Relaxed structures from a DFT study of interstitial H near the interface of pseudomorphic In0.5Ga0.5As on InP(001)

They can include metastable forms and reference structures, such as a clean host or a free molecule. Learned potentials proposed many of the starting structures, and made any amorphous part.

A periodic cell (As56Ga24HIn72P40, charge +1), relaxed in r2SCAN:
193
Lattice="11.8138 0 0 0 11.8138 0 0 0 35.5036" pbc="T T T"
As 4.372 1.567 0.77
As 10.28 1.567 0.769
As 1.531 4.332 0.77
As 7.438 4.333 0.77
As 4.373 7.474 0.769
As 10.278 7.474 0.77
As 1.531 10.24 0.769
As 7.438 10.239 0.77
In 0.001 -0.001 2.204
In 5.907 -0.001 2.204
Ga 2.953 2.952 2.241
Ga 8.861 2.952 2.241
In 0 5.906 2.205
In 5.907 5.906 2.204
Ga 2.954 8.859 2.24
Ga 8.86 8.859 2.241
As 1.603 1.458 3.684
As 7.51 1.458 3.684
As 4.305 4.448 3.684
As 10.212 4.448 3.684
As 1.603 7.365 3.684
As 7.51 7.365 3.684
As 4.305 10.355 3.684
As 10.212 10.355 3.684
In 0.003 2.955 5.129
In 5.909 2.955 5.129
In 0.003 8.862 5.129
In 5.91 8.863 5.128
Ga 2.956 0.002 5.157
Ga 8.863 0.001 5.158
Ga 2.956 5.909 5.158
Ga 8.863 5.908 5.158
As 4.321 1.481 6.609
As 10.228 1.481 6.609
As 1.591 4.431 6.609
As 7.498 4.431 6.609
As 4.321 7.388 6.608
As 10.227 7.388 6.609
As 1.591 10.339 6.608
As 7.498 10.337 6.609
In 0.004 0.004 8.076
In 5.911 0.004 8.076
Ga 2.958 2.958 8.061
Ga 8.865 2.958 8.059
In 0.003 5.91 8.076
In 5.911 5.911 8.075
Ga 2.959 8.867 8.058
Ga 8.865 8.864 8.061
As 1.601 1.489 9.535
As 7.508 1.488 9.533
As 4.315 4.429 9.535
As 10.22 4.428 9.536
As 1.602 7.397 9.529
As 7.508 7.395 9.535
As 4.315 10.336 9.536
As 10.222 10.336 9.536
Ga 2.96 0.01 10.984
Ga 8.866 0.008 10.983
In 0.004 2.958 11.001
In 5.915 2.96 10.999
Ga 2.958 5.919 10.978
Ga 8.863 5.912 10.984
In 0.009 8.867 10.997
In 5.915 8.868 11
As 4.326 1.471 12.462
As 10.228 1.469 12.464
As 7.501 4.449 12.464
As 1.592 4.459 12.453
As 4.324 7.377 12.459
As 10.233 7.375 12.456
As 1.594 10.361 12.46
As 7.503 10.361 12.461
In 0.003 0.004 13.949
Ga 2.963 2.977 13.874
Ga 8.865 2.959 13.896
In 5.907 5.91 13.946
In 11.809 5.905 13.947
Ga 2.966 8.876 13.881
Ga 8.877 8.873 13.88
In 5.919 0.013 13.95
As 1.6 1.542 15.363
As 7.516 1.516 15.399
As 4.309 4.406 15.394
As 10.215 4.401 15.399
As 1.605 7.425 15.371
As 7.534 7.41 15.368
As 4.314 10.316 15.39
As 10.217 10.312 15.396
Ga 8.867 0.006 16.822
Ga 2.966 0.059 16.766
Ga 2.928 5.912 16.789
Ga 8.861 5.906 16.82
In 5.958 8.869 16.846
In 0.002 2.955 16.894
In 5.913 2.963 16.892
In 11.812 8.839 16.87
As 1.495 10.52 18.245
As 4.37 1.385 18.316
As 10.277 1.376 18.323
As 1.553 4.533 18.315
As 7.449 4.537 18.323
As 4.421 7.244 18.274
As 10.263 7.293 18.316
As 7.455 10.445 18.321
In 3.331 9.228 19.496
In 5.95 0.049 19.93
In 8.851 2.945 19.877
In 2.959 2.957 19.878
In 11.734 5.825 19.887
In 8.861 8.868 19.883
In 11.806 0.024 19.962
In 5.933 5.901 19.964
H 2.065 8.022 20.779
P 1.472 1.518 21.39
P 7.391 1.512 21.409
P 4.443 4.399 21.39
P 10.314 4.375 21.408
P 7.394 7.409 21.394
P 10.342 10.315 21.391
P 4.479 10.357 21.415
P 1.26 7.186 21.606
In 2.927 0.019 22.862
In 5.903 2.946 22.912
In 11.802 2.94 22.912
In 2.997 5.818 22.945
In 8.849 5.893 22.872
In 5.923 8.834 22.904
In 8.856 11.807 22.869
In 11.73 8.896 22.986
P 4.418 1.458 24.355
P 10.325 1.457 24.361
P 1.465 4.399 24.392
P 7.38 4.43 24.362
P 4.426 7.375 24.361
P 10.293 7.355 24.393
P 1.484 10.344 24.359
P 7.381 10.337 24.354
In 8.853 2.944 25.845
In 5.899 11.804 25.844
In 2.949 2.922 25.867
In 5.905 5.897 25.853
In 11.805 5.896 25.863
In 2.947 8.853 25.851
In 8.83 8.854 25.866
In 11.807 11.808 25.852
P 1.466 1.457 27.328
P 7.374 1.467 27.309
P 4.425 4.42 27.312
P 10.328 4.417 27.318
P 1.471 7.377 27.314
P 7.365 7.373 27.329
P 4.426 10.329 27.312
P 10.33 10.328 27.312
In 5.902 2.945 28.796
In 11.806 2.944 28.802
In 2.949 5.897 28.799
In 8.854 5.897 28.803
In 5.894 8.854 28.806
In 11.806 8.853 28.798
In 2.949 11.798 28.807
In 8.854 11.807 28.797
P 4.42 1.477 30.264
P 10.323 1.476 30.266
P 1.477 4.414 30.264
P 7.382 4.412 30.266
P 4.415 7.382 30.268
P 10.326 7.384 30.264
P 1.475 10.317 30.268
P 7.384 10.323 30.264
In 5.902 5.9 31.726
In 11.81 5.901 31.725
In 5.904 11.808 31.726
In 11.809 11.807 31.726
In 2.95 2.947 31.766
In 8.855 2.946 31.768
In 2.946 8.851 31.772
In 8.856 8.854 31.766
P 1.467 1.447 33.215
P 7.373 1.447 33.218
P 4.432 4.447 33.216
P 10.339 4.448 33.215
P 1.465 7.352 33.219
P 7.374 7.354 33.215
P 4.432 10.355 33.215
P 10.338 10.354 33.216
In 5.904 2.95 34.67
In 11.812 2.95 34.669
In 2.951 5.902 34.725
In 8.858 5.903 34.723
In 5.905 8.857 34.669
In 11.811 8.856 34.671
In 2.952 11.81 34.723
In 8.858 11.809 34.724

A periodic cell (As56Ga24HIn72P40, charge +1), relaxed in r2SCAN:
193
Lattice="11.8138 0 0 0 11.8138 0 0 0 35.5036" pbc="T T T"
As 4.376 1.572 0.77
As 10.284 1.572 0.77
As 1.535 4.338 0.769
As 7.442 4.338 0.77
As 4.377 7.479 0.77
As 10.283 7.479 0.769
As 1.535 10.245 0.77
As 7.442 10.245 0.769
In 0.001 0 2.205
In 5.908 0 2.204
Ga 2.954 2.954 2.241
Ga 8.861 2.954 2.241
In 0.001 5.907 2.204
In 5.907 5.907 2.205
Ga 2.955 8.861 2.241
Ga 8.861 8.861 2.241
As 1.603 1.459 3.684
As 7.51 1.459 3.684
As 4.304 4.448 3.684
As 10.211 4.448 3.684
As 1.603 7.366 3.684
As 7.51 7.366 3.684
As 4.305 10.355 3.685
As 10.212 10.355 3.684
In -0.001 2.951 5.128
In 5.906 2.952 5.129
In -0.001 8.859 5.129
In 5.906 8.859 5.129
Ga 2.953 0 5.158
Ga 8.86 -0.001 5.158
Ga 2.952 5.906 5.158
Ga 8.859 5.906 5.157
As 4.317 1.478 6.609
As 10.224 1.477 6.609
As 1.587 4.427 6.608
As 7.494 4.427 6.609
As 4.317 7.385 6.609
As 10.223 7.384 6.608
As 1.587 10.335 6.608
As 7.494 10.334 6.609
Ga 2.951 2.952 8.06
Ga 8.857 2.951 8.06
In 5.904 5.904 8.076
In 11.808 5.902 8.074
Ga 2.952 8.86 8.059
Ga 8.858 8.858 8.06
In 5.904 11.811 8.075
In 11.811 11.811 8.076
As 1.594 1.481 9.534
As 7.5 1.48 9.533
As 4.307 4.421 9.535
As 10.213 4.42 9.536
As 1.591 7.387 9.528
As 7.5 7.387 9.534
As 4.308 10.329 9.536
As 10.214 10.328 9.535
Ga 2.951 0 10.983
In 5.903 2.947 10.999
In 11.808 2.947 11.001
Ga 2.945 5.905 10.977
Ga 8.853 5.902 10.984
In 5.906 8.858 11
In 11.81 8.853 10.997
Ga 8.855 11.81 10.983
As 4.316 1.459 12.465
As 10.218 1.457 12.462
As 1.583 4.442 12.459
As 7.49 4.438 12.463
As 4.308 7.368 12.452
As 10.219 7.365 12.459
As 1.585 10.347 12.455
As 7.491 10.351 12.463
Ga 8.851 2.943 13.892
Ga 2.948 2.954 13.886
In 5.883 5.895 13.935
In 11.8 5.896 13.943
Ga 2.958 8.867 13.882
Ga 8.856 8.857 13.886
In 11.801 11.796 13.941
In 5.903 11.811 13.955
As 1.605 1.485 15.368
As 7.503 1.503 15.399
As 4.295 4.393 15.397
As 10.203 4.39 15.391
As 1.595 7.414 15.367
As 7.478 7.415 15.363
As 4.303 10.302 15.397
As 10.204 10.296 15.397
Ga 2.955 0 16.816
Ga 2.954 5.937 16.789
Ga 8.806 5.897 16.77
Ga 8.856 11.807 16.821
In 5.9 2.948 16.893
In 11.81 2.907 16.852
In 0.026 8.865 16.87
In 5.908 8.859 16.89
As 10.197 7.328 18.249
As 4.361 1.374 18.321
As 10.266 1.369 18.321
As 1.587 4.478 18.279
As 7.442 4.526 18.317
As 4.366 7.275 18.315
As 1.535 10.449 18.315
As 7.45 10.432 18.322
In 11.443 5.518 19.564
In 3.036 8.941 19.834
In 5.913 0.004 19.926
In 2.962 2.922 19.914
In 8.803 2.9 19.878
In 5.903 5.899 19.929
In 8.834 8.867 19.913
In 11.806 11.811 19.933
H 0.846 6.81 20.769
P 1.468 1.481 21.394
P 7.361 1.481 21.41
P 10.283 4.346 21.43
P 4.444 4.398 21.39
P 7.359 7.404 21.391
P 4.465 10.339 21.408
P 10.342 10.313 21.392
P 1.689 7.615 21.589
In 2.965 0.008 22.873
In 8.865 0 22.87
In 0.025 2.93 22.91
In 5.912 2.955 22.913
In 3.034 5.863 22.938
In 8.837 5.932 22.868
In 5.918 8.869 22.913
In 11.78 8.937 22.98
P 4.43 1.476 24.363
P 10.336 1.472 24.358
P 1.482 4.435 24.36
P 7.396 4.442 24.358
P 4.458 7.39 24.39
P 10.332 7.372 24.358
P 7.399 10.348 24.362
P 1.5 10.379 24.392
In 5.915 0.005 25.846
In 8.867 2.958 25.845
In 0.004 0.024 25.868
In 2.961 2.954 25.853
In 0.005 5.911 25.851
In 5.932 5.91 25.867
In 2.962 8.866 25.863
In 8.864 8.865 25.852
P 1.483 1.491 27.328
P 7.389 1.482 27.31
P 4.439 4.435 27.314
P 10.344 4.434 27.313
P 1.48 7.386 27.315
P 7.399 7.39 27.326
P 4.442 10.345 27.318
P 10.345 10.342 27.314
In 2.961 0.005 28.803
In 8.865 0.004 28.798
In 0.004 2.964 28.806
In 5.913 2.956 28.797
In 2.96 5.91 28.8
In 8.873 5.909 28.806
In 0.005 8.865 28.799
In 5.914 8.866 28.802
P 4.432 1.49 30.266
P 10.335 1.489 30.264
P 1.489 4.43 30.269
P 7.395 4.425 30.264
P 4.43 7.396 30.264
P 10.34 7.397 30.269
P 1.488 10.332 30.264
P 7.396 10.335 30.267
In 0.004 0.003 31.724
In 5.912 0.004 31.727
In 0.007 5.912 31.73
In 5.912 5.909 31.724
In 2.959 2.957 31.768
In 8.864 2.955 31.768
In 2.958 8.863 31.767
In 8.865 8.864 31.768
P 1.475 1.456 33.215
P 7.382 1.456 33.218
P 4.441 4.457 33.217
P 10.347 4.457 33.216
P 1.477 7.364 33.219
P 7.381 7.362 33.215
P 4.44 10.364 33.216
P 10.348 10.364 33.217
In 2.956 0.002 34.723
In 8.864 0.002 34.724
In 0.003 2.955 34.669
In 5.91 2.955 34.67
In 2.957 5.909 34.725
In 8.863 5.908 34.723
In 0.003 8.863 34.671
In 5.91 8.862 34.669

A periodic cell (As56Ga24HIn72P40, charge +1), relaxed in r2SCAN:
193
Lattice="11.8138 0 0 0 11.8138 0 0 0 35.5036" pbc="T T T"
As 4.374 1.57 0.77
As 10.281 1.57 0.77
As 1.532 4.336 0.77
As 7.44 4.337 0.77
As 4.374 7.477 0.77
As 10.281 7.477 0.771
As 1.533 10.243 0.771
As 7.439 10.243 0.77
In 0 0 2.208
In 5.907 0 2.208
Ga 2.954 2.953 2.243
Ga 8.861 2.953 2.243
In 0.001 5.907 2.208
In 5.907 5.907 2.208
Ga 2.954 8.86 2.244
Ga 8.861 8.86 2.243
As 1.604 1.458 3.685
As 7.511 1.458 3.686
As 4.306 4.447 3.685
As 10.213 4.447 3.686
As 1.604 7.365 3.686
As 7.511 7.365 3.685
As 4.306 10.354 3.686
As 10.213 10.353 3.686
In 0.002 2.952 5.133
In 5.909 2.953 5.133
In 0.002 8.859 5.134
In 5.909 8.859 5.133
Ga 2.955 -0.001 5.161
Ga 2.955 5.905 5.162
Ga 8.862 5.906 5.161
Ga 8.862 11.812 5.161
As 4.321 1.476 6.611
As 10.229 1.476 6.611
As 1.591 4.426 6.611
As 7.498 4.427 6.611
As 4.322 7.383 6.61
As 10.228 7.382 6.611
As 1.592 10.334 6.611
As 7.499 10.333 6.611
Ga 2.957 2.951 8.064
Ga 8.864 2.951 8.063
In 0.002 5.903 8.08
In 5.911 5.905 8.081
Ga 2.958 8.859 8.063
Ga 8.864 8.858 8.065
In 0.004 11.811 8.081
In 5.91 11.811 8.08
As 1.601 1.48 9.538
As 7.508 1.48 9.536
As 4.314 4.42 9.537
As 10.221 4.418 9.538
As 1.6 7.388 9.533
As 7.509 7.387 9.539
As 4.316 10.327 9.538
As 10.222 10.326 9.538
In 0.004 2.948 11.007
In 5.912 2.95 11.003
Ga 2.956 5.906 10.983
Ga 8.866 5.902 10.989
In 0.006 8.856 11.003
In 5.914 8.858 11.007
Ga 2.959 11.81 10.988
Ga 8.865 11.811 10.987
As 4.326 1.458 12.463
As 10.23 1.454 12.466
As 1.594 4.444 12.46
As 7.502 4.438 12.464
As 4.321 7.365 12.46
As 10.234 7.363 12.463
As 1.596 10.345 12.464
As 7.505 10.349 12.466
Ga 8.865 2.946 13.894
Ga 2.959 2.953 13.884
In 5.908 5.901 13.945
Ga 2.963 8.857 13.892
Ga 8.873 8.857 13.891
In 0.004 5.899 13.955
In 0.003 11.801 13.953
In 5.915 11.811 13.955
As 1.606 1.508 15.375
As 7.518 1.501 15.397
As 4.312 4.391 15.388
As 10.213 4.393 15.393
As 1.609 7.411 15.389
As 7.512 7.411 15.375
As 4.311 10.304 15.393
As 10.223 10.292 15.403
Ga 2.954 0.009 16.799
Ga 2.96 5.903 16.8
Ga 8.854 5.908 16.801
Ga 8.87 11.805 16.818
In 5.912 2.949 16.886
In 11.811 2.932 16.875
In 0.015 8.846 16.899
In 5.931 8.866 16.873
As 4.378 1.363 18.308
As 10.286 1.357 18.32
As 1.566 4.496 18.291
As 7.462 4.519 18.309
As 4.403 7.261 18.289
As 10.268 7.258 18.306
As 1.566 10.445 18.304
As 7.47 10.425 18.321
In 3.083 8.915 19.807
In 5.927 -0.001 19.911
In 2.942 2.911 19.858
In 8.863 2.934 19.86
In 11.765 5.78 19.866
In 5.948 5.919 19.911
In 8.884 8.853 19.879
In 0.006 11.791 19.93
H 0.469 8.4 20.348
P 1.289 7.593 21.185
P 4.451 4.393 21.34
P 1.473 1.482 21.386
P 7.371 1.508 21.377
P 10.324 4.375 21.402
P 7.396 7.404 21.386
P 4.467 10.332 21.399
P 10.324 10.333 21.413
In 2.958 0 22.853
In 8.84 0.019 22.855
In 5.92 2.941 22.895
In 11.801 2.914 22.876
In 8.86 5.902 22.855
In 5.943 8.871 22.874
In 11.759 8.916 22.985
In 3.19 5.662 23.094
P 4.419 1.476 24.348
P 7.382 4.443 24.348
P 10.321 1.469 24.358
P 1.434 4.418 24.369
P 4.439 7.422 24.364
P 10.312 7.366 24.372
P 1.492 10.365 24.372
P 7.387 10.353 24.357
In 5.902 0.006 25.838
In 11.801 0.009 25.85
In 8.853 2.958 25.838
In 8.85 8.872 25.848
In 2.953 2.932 25.861
In 5.924 5.907 25.859
In 11.798 5.928 25.871
In 2.931 8.875 25.87
P 1.463 1.477 27.321
P 7.378 1.48 27.306
P 4.426 4.435 27.305
P 10.33 4.429 27.312
P 1.473 7.385 27.326
P 7.379 7.395 27.319
P 4.432 10.344 27.312
P 10.335 10.339 27.313
In 2.951 0.002 28.802
In 8.854 0.005 28.796
In 5.905 2.954 28.793
In 11.805 2.96 28.805
In 2.954 5.905 28.807
In 8.857 5.908 28.802
In 5.9 8.868 28.804
In 11.806 8.867 28.804
P 4.422 1.489 30.261
P 10.326 1.486 30.264
P 1.479 4.424 30.266
P 7.384 4.423 30.261
P 4.422 7.394 30.266
P 10.327 7.394 30.265
P 1.48 10.332 30.265
P 7.388 10.333 30.264
In 5.904 0.004 31.726
In 11.81 0.003 31.728
In 5.905 5.908 31.728
In 11.811 5.91 31.729
In 2.951 2.954 31.77
In 8.856 2.955 31.768
In 2.95 8.862 31.771
In 8.857 8.863 31.77
P 1.469 1.454 33.216
P 7.375 1.455 33.216
P 4.434 4.455 33.216
P 10.34 4.455 33.215
P 1.468 7.361 33.217
P 7.376 7.361 33.216
P 4.435 10.363 33.215
P 10.341 10.362 33.216
In 2.952 0.001 34.726
In 8.859 0.001 34.726
In 5.905 2.955 34.672
In 11.812 2.955 34.672
In 2.952 5.908 34.726
In 8.859 5.908 34.726
In 5.905 8.862 34.672
In 11.812 8.862 34.673

A periodic cell (As56Ga24HIn72P40, charge +1), relaxed in r2SCAN:
193
Lattice="11.8138 0 0 0 11.8138 0 0 0 35.5036" pbc="T T T"
As 4.374 1.571 0.769
As 10.281 1.571 0.77
As 1.533 4.336 0.77
As 7.44 4.336 0.77
As 4.374 7.478 0.77
As 10.281 7.477 0.769
As 1.533 10.243 0.77
As 7.44 10.243 0.77
In 0.002 0.001 2.204
In 5.908 0.001 2.204
Ga 2.955 2.954 2.24
Ga 8.862 2.954 2.24
In 0.002 5.908 2.204
In 5.909 5.908 2.203
Ga 2.955 8.861 2.24
Ga 8.862 8.861 2.24
As 1.606 1.458 3.684
As 7.512 1.458 3.684
As 4.309 4.448 3.683
As 10.214 4.448 3.684
As 1.606 7.366 3.684
As 7.513 7.365 3.685
As 4.307 10.355 3.684
As 10.215 10.355 3.683
In 0.004 2.954 5.128
In 5.911 2.955 5.128
In 0.005 8.861 5.128
In 5.911 8.861 5.128
Ga 2.958 0.001 5.158
Ga 8.865 0 5.157
Ga 2.96 5.907 5.155
Ga 8.865 5.907 5.158
As 4.324 1.479 6.609
As 10.231 1.477 6.608
As 1.597 4.428 6.605
As 7.501 4.428 6.61
As 4.324 7.385 6.609
As 10.232 7.386 6.609
As 1.594 10.335 6.61
As 7.502 10.335 6.608
In 0.006 0 8.076
In 5.916 0.001 8.074
Ga 2.959 2.955 8.059
Ga 8.867 2.952 8.06
In 0.013 5.908 8.071
In 5.915 5.908 8.076
Ga 2.961 8.861 8.06
Ga 8.868 8.861 8.059
As 1.605 1.483 9.534
As 7.512 1.481 9.537
As 4.317 4.425 9.535
As 10.233 4.421 9.528
As 1.605 7.391 9.536
As 7.514 7.391 9.534
As 4.321 10.33 9.532
As 10.223 10.331 9.536
Ga 2.964 0 10.979
In 0.006 2.949 11.001
In 5.912 2.952 10.997
Ga 2.965 5.911 10.985
Ga 8.882 5.907 10.971
In 0.007 8.861 10.999
In 5.92 8.864 11
Ga 8.868 11.812 10.989
As 7.522 4.439 12.439
As 4.328 1.455 12.459
As 10.236 1.457 12.468
As 1.597 4.445 12.458
As 4.331 7.374 12.463
As 10.233 7.37 12.463
As 7.506 10.35 12.471
As 1.598 10.354 12.456
Ga 8.861 2.946 13.886
Ga 2.962 2.951 13.875
In 0.013 5.91 13.944
In 5.96 5.921 13.916
Ga 2.968 8.875 13.885
Ga 8.875 8.86 13.899
In 5.916 -0.001 13.956
In 0.01 11.803 13.954
As 4.38 4.38 15.328
As 1.611 1.51 15.388
As 7.523 1.501 15.397
As 10.198 4.418 15.378
As 1.619 7.42 15.379
As 7.52 7.424 15.404
As 4.308 10.314 15.399
As 10.23 10.292 15.407
Ga 3.081 5.938 16.696
Ga 2.958 0.007 16.825
In 11.741 2.909 16.838
Ga 8.837 5.888 16.828
Ga 8.868 11.804 16.822
In 5.92 2.94 16.895
In 0.038 8.865 16.904
In 5.908 8.868 16.896
As 1.745 4.38 18.098
As 4.364 1.381 18.329
As 10.26 1.368 18.338
As 7.432 4.533 18.329
As 4.368 7.282 18.317
As 10.253 7.303 18.31
As 1.542 10.46 18.328
As 7.438 10.451 18.32
H 1.014 5.496 18.835
In 11.808 0.002 19.949
In 8.815 2.935 19.873
In 5.904 5.918 19.941
In 2.944 8.868 19.862
In 8.832 8.892 19.892
In 5.893 11.807 19.944
In 2.996 2.926 19.956
In 11.481 6.15 20.274
P 1.455 1.503 21.407
P 7.357 1.493 21.401
P 4.439 4.43 21.413
P 1.482 7.438 21.436
P 7.373 7.412 21.397
P 4.42 10.302 21.39
P 10.338 10.318 21.399
P 10.263 4.343 21.47
In 8.848 0 22.867
In 5.896 2.949 22.914
In 2.948 5.897 22.9
In 8.796 5.912 22.922
In 5.896 8.864 22.905
In 11.8 8.899 22.947
In 2.949 11.81 22.865
In 0.01 2.938 22.951
P 4.412 1.466 24.357
P 10.315 1.461 24.368
P 1.473 4.441 24.379
P 7.354 4.426 24.389
P 4.417 7.383 24.362
P 10.319 7.378 24.36
P 7.378 10.345 24.355
P 1.482 10.363 24.377
In 5.899 0 25.844
In 8.846 8.865 25.847
In 11.801 0.005 25.862
In 2.949 2.947 25.854
In 8.852 2.95 25.857
In 5.883 5.913 25.864
In 11.798 5.914 25.857
In 2.948 8.863 25.854
P 1.467 1.479 27.32
P 7.371 1.473 27.316
P 4.417 4.428 27.323
P 10.329 4.431 27.317
P 1.467 7.387 27.315
P 7.373 7.386 27.315
P 4.426 10.341 27.315
P 10.327 10.335 27.316
In 2.947 0 28.801
In 8.851 0 28.801
In 5.9 2.953 28.8
In 11.807 2.957 28.802
In 2.941 5.908 28.803
In 8.851 5.909 28.8
In 5.9 8.864 28.799
In 11.806 8.862 28.8
P 4.418 1.485 30.266
P 10.324 1.485 30.264
P 1.474 4.423 30.269
P 7.383 4.422 30.265
P 4.418 7.393 30.264
P 10.325 7.392 30.265
P 1.477 10.329 30.265
P 7.383 10.329 30.267
In 5.902 0.001 31.726
In 11.809 0.002 31.724
In 5.902 5.908 31.724
In 11.807 5.909 31.727
In 2.949 2.955 31.768
In 8.856 2.954 31.767
In 2.949 8.861 31.767
In 8.856 8.861 31.768
P 1.467 1.453 33.216
P 7.375 1.453 33.217
P 4.433 4.455 33.216
P 10.339 4.454 33.217
P 1.467 7.361 33.217
P 7.374 7.36 33.216
P 4.433 10.361 33.216
P 10.34 10.361 33.216
In 2.951 0.001 34.723
In 8.859 0.001 34.723
In 5.905 2.955 34.669
In 11.812 2.955 34.669
In 2.952 5.908 34.724
In 8.858 5.908 34.724
In 5.905 8.861 34.669
In 11.812 8.862 34.669

A periodic cell (As56Ga24HIn72P40, net moment 1 μB), relaxed in r2SCAN:
193
Lattice="11.8138 0 0 0 11.8138 0 0 0 35.5036" pbc="T T T"
As 4.37 1.575 0.771
As 10.278 1.575 0.771
As 1.529 4.34 0.771
As 7.436 4.341 0.771
As 4.371 7.482 0.771
As 10.277 7.481 0.771
As 1.53 10.248 0.771
As 7.436 10.247 0.771
In 5.903 0.004 2.207
In 11.81 0.004 2.207
Ga 2.95 2.958 2.243
Ga 8.857 2.958 2.243
In 5.904 5.911 2.207
In 11.81 5.911 2.207
Ga 2.95 8.865 2.243
Ga 8.857 8.864 2.243
As 1.599 1.463 3.687
As 7.505 1.464 3.687
As 4.301 4.452 3.687
As 10.207 4.452 3.687
As 1.599 7.37 3.687
As 7.506 7.37 3.687
As 4.301 10.36 3.687
As 10.208 10.359 3.687
In 5.903 2.958 5.137
In 11.81 2.957 5.135
In 5.904 8.865 5.135
In 11.81 8.865 5.137
Ga 2.95 0.005 5.164
Ga 8.857 0.004 5.163
Ga 2.95 5.911 5.163
Ga 8.857 5.911 5.164
As 4.314 1.482 6.615
As 10.222 1.482 6.613
As 1.585 4.433 6.613
As 7.492 4.434 6.614
As 4.316 7.389 6.612
As 10.221 7.389 6.614
As 1.585 10.341 6.614
As 7.492 10.34 6.613
In 5.903 0.003 8.086
In 11.81 0.005 8.088
Ga 2.949 2.958 8.07
Ga 8.858 2.958 8.069
In 5.903 5.912 8.088
In 11.81 5.909 8.086
Ga 2.952 8.865 8.068
Ga 8.856 8.865 8.07
As 1.593 1.49 9.543
As 7.501 1.488 9.539
As 4.306 4.428 9.541
As 10.214 4.426 9.543
As 1.596 7.394 9.536
As 7.5 7.396 9.543
As 4.308 10.333 9.542
As 10.214 10.334 9.541
Ga 2.951 0.005 10.997
Ga 8.856 0.005 10.996
In 5.904 2.958 11.011
In 11.81 2.958 11.019
Ga 2.949 5.913 10.996
Ga 8.857 5.911 10.997
In 0 8.862 11.007
In 5.904 8.865 11.019
As 4.317 1.468 12.467
As 10.219 1.464 12.471
As 7.489 4.45 12.468
As 1.584 4.455 12.471
As 4.312 7.373 12.472
As 10.228 7.371 12.464
As 1.586 10.353 12.464
As 7.494 10.36 12.471
Ga 2.953 2.962 13.9
Ga 8.852 2.958 13.904
Ga 2.95 8.868 13.907
Ga 8.868 8.866 13.895
In 5.904 0.009 13.967
In 5.898 5.907 13.966
In 11.808 5.912 13.972
In 11.807 11.806 13.959
As 1.603 1.502 15.374
As 7.505 1.516 15.403
As 4.298 4.402 15.405
As 10.204 4.399 15.398
As 1.599 7.422 15.402
As 7.518 7.416 15.376
As 4.304 10.312 15.398
As 10.208 10.306 15.404
Ga 2.955 0.018 16.821
Ga 8.855 0.005 16.833
Ga 2.946 5.915 16.837
Ga 8.845 5.908 16.823
In 11.81 2.931 16.872
In 5.902 2.96 16.907
In 0 8.862 16.907
In 5.93 8.865 16.871
As 4.353 1.391 18.328
As 10.262 1.387 18.32
As 1.515 4.508 18.291
As 7.436 4.543 18.328
As 4.391 7.308 18.291
As 10.233 7.307 18.313
As 7.437 10.449 18.319
As 1.519 10.48 18.31
In 3.021 8.964 19.816
In 5.905 0.02 19.933
In 11.792 0.019 19.945
In 2.939 2.972 19.889
In 8.841 2.955 19.882
In 11.713 5.842 19.873
In 5.889 5.92 19.94
In 8.84 8.884 19.895
H 2.597 6.277 20.281
P 1.749 7.129 21.114
P 1.466 1.508 21.393
P 7.388 1.491 21.394
P 4.456 4.387 21.403
P 10.308 4.398 21.412
P 7.369 7.412 21.393
P 4.444 10.348 21.409
P 10.35 10.307 21.391
In 2.942 0.016 22.873
In 5.923 2.938 22.894
In 11.81 2.955 22.896
In 8.844 5.919 22.874
In 0.044 8.815 22.853
In 5.905 8.864 22.895
In 8.871 11.804 22.855
In 3.016 5.845 22.957
P 4.426 1.476 24.359
P 10.33 1.47 24.353
P 1.463 4.425 24.385
P 7.382 4.437 24.36
P 4.438 7.395 24.385
P 10.33 7.381 24.353
P 1.478 10.345 24.351
P 7.388 10.346 24.352
In 0.001 0.001 25.832
In 5.905 0.001 25.834
In 8.86 2.955 25.834
In 11.795 5.917 25.846
In 2.943 8.879 25.845
In 8.858 8.86 25.832
In 2.952 2.945 25.852
In 5.915 5.908 25.853
P 1.47 1.474 27.321
P 7.38 1.478 27.308
P 4.428 4.434 27.315
P 10.332 4.429 27.316
P 1.471 7.388 27.311
P 7.384 7.388 27.322
P 4.433 10.343 27.316
P 10.336 10.34 27.306
In 2.952 0.002 28.796
In 8.859 0.002 28.786
In 5.906 2.954 28.788
In 11.812 2.957 28.793
In 2.949 5.912 28.791
In 8.859 5.908 28.796
In 5.903 8.863 28.793
In 11.809 8.865 28.787
P 4.423 1.489 30.265
P 10.327 1.487 30.263
P 1.48 4.427 30.265
P 7.385 4.424 30.265
P 4.419 7.395 30.266
P 10.33 7.396 30.265
P 1.478 10.33 30.265
P 7.388 10.333 30.263
In 5.905 0.003 31.72
In 11.81 0.003 31.719
In 5.903 5.91 31.72
In 11.811 5.912 31.722
In 2.951 2.958 31.761
In 8.857 2.955 31.761
In 2.949 8.863 31.763
In 8.858 8.864 31.761
P 1.467 1.457 33.215
P 7.374 1.456 33.217
P 4.433 4.458 33.217
P 10.34 4.457 33.215
P 1.467 7.364 33.219
P 7.374 7.364 33.215
P 4.433 10.365 33.215
P 10.34 10.365 33.217
In 2.95 0.004 34.721
In 8.857 0.004 34.722
In 5.904 2.957 34.668
In 11.81 2.957 34.667
In 2.95 5.911 34.723
In 8.857 5.911 34.721
In 5.904 8.864 34.667
In 11.81 8.865 34.669
